formula	space group	functional	result
monoclinic MnFeAs<sub>2</sub>	C2/m	r2SCAN	formation energy -0.23 eV per atom
BaZn2(BO3)2	P212121	G0W0@r2SCAN	calculated excess of the least direct gap over the band gap by G0W0, before the exciton 0.12 eV